Computed values

At the PET-OMat-S (machine-learned potential) level, Pb4CdSe2Te3 (I4mm) shows a ΔE_f of -0.42 eV atom⁻¹.
At the r2SCAN level, HfPtGe (P-62m) shows a ΔE_f of -0.93 eV atom⁻¹.
At the optPBE-vdW level, SrCa2Te3 (C2/m) (ordered variant in C2/m) shows a ΔE_f of -1.76 eV atom⁻¹.
At the SCAN level, In3PAsSb (Pm) (remark: doubtful: it includes the strain energy of another functional's geometry) shows a ΔE_f of -0.25 eV atom⁻¹.
At the PET-OMat-S (machine-learned potential) level, SnWS4 (P-4m2) shows a ΔE_f of -0.47 eV atom⁻¹.
According to HSE06, BeHgZn8Se6Te4 (C2) has a ΔE_f of -0.69 eV atom⁻¹.
At the PBEsol level, Ti2TaNbCo4Al4 (Cm) shows a ΔE_f of -0.34 eV atom⁻¹.
According to PBEsol, NbCu2 (Immm) has a ΔE_f of 0.11 eV atom⁻¹.
At the PBEsol level, CuVF6 (R-3) shows a ΔE_f of -2.38 eV atom⁻¹.
According to RPA@r²SCAN, CaAlSbS (R3m) has a ΔE_f of -1.20 eV atom⁻¹.
At the r2SCAN level, BaSc4O7 (Pmmn) shows a ΔE_f of -3.64 eV atom⁻¹.
At the PET-OMat-S (machine-learned potential) level, MoMnFeAl (F-43m) shows a ΔE_f of -0.23 eV atom⁻¹.
At the MACE-MPA-0 (machine-learned potential) level, NaCl-type cobalt mononitride shows a ΔE_f of 0.45 eV atom⁻¹.
At the BEEF-vdW level, NbSn4S6Se4 (P3m1) shows a ΔE_f of -0.47 eV atom⁻¹.
At the SevenNet-l3i5 (machine-learned potential) level, Lu2CuO4 (I4/mmm) shows a ΔE_f of -2.72 eV atom⁻¹.
According to PET-MAD-S 1.6 (machine-learned potential), HgSn3TeSe3 (Amm2) has a ΔE_f of -0.32 eV atom⁻¹.
According to PET-OMat-S (machine-learned potential), TiNb2Pt4Al (R-3m) has a ΔE_f of -0.64 eV atom⁻¹.
Measurements on BrI (Cmc21) find a formation enthalpy of -10.5 kJ/mol (298 K). According to LDA, BrI (Cmcm) (relaxed from Cmcm) (remark: doubtful: it includes the strain energy of another functional's geometry) has a ΔE_f of -0.48 eV atom⁻¹.
According to PBEsol, Ba2TiSTe2Se (Immm) has a ΔE_f of -1.58 eV atom⁻¹.
According to BEEF-vdW, FeAuAs4 (P2/m) has a ΔE_f of -0.02 eV atom⁻¹.
At the OFR2 level, Ti4RuAu (P4/mmm) (remark: doubtful: it includes the strain energy of another functional's geometry) shows a ΔE_f of -0.44 eV atom⁻¹.
At the MACE-MPA-0 (machine-learned potential) level, Sc5NbRu8In2 (P2/m) shows a ΔE_f of -0.43 eV atom⁻¹.
At the LDA level, Au3AsSe4 (P-43m) shows a ΔE_f of 0.12 eV atom⁻¹.
According to r²SCAN+D3(BJ), Sb4Se3 (R-3m) has a ΔE_f of -0.19 eV atom⁻¹.